{"formula": "AlN2Sc", "sg": "P3m1", "case": "P = 20 GPa", "xc": "GGA-PBEsol", "atomic volume [Å³/atom]": 10.6}